{"compound": "Sr3SnI2", "space_group": "Immm", "method": "r2SCAN+rVV10", "net magnetization [μ_B/atom]": 0.00}
{"compound": "Ti5Nb4Pt6B18", "space_group": "R-3m", "method": "r²SCAN", "net magnetization [μ_B/atom]": 0.00}
{"compound": "orthorhombic ZnSb₂O₄", "space_group": "Pnma", "method": "r2SCAN+rVV10", "net magnetization [μ_B/atom]": 0.00}
{"compound": "trigonal SiO₂", "space_group": "P3₁21", "method": "r2SCAN+rVV10", "net magnetization [μ_B/atom]": 0.00}